Calculations on a Se vacancy with added N near the interface of amorphous Al2O3 on monolayer WSe2 (within 1L WSe2, 1.6 Å away from interface no. 1) with HISS (remark: one site in one model; shallow levels aren't counted; includes a wider rearrangement of the stack) yield a thermodynamically stable charge state for a Fermi energy at the VBM of single-layer WSe2 of 0.00 e and a lowest-energy charge state when the Fermi level is at the conduction band edge of the WSe2 monolayer of -1 e.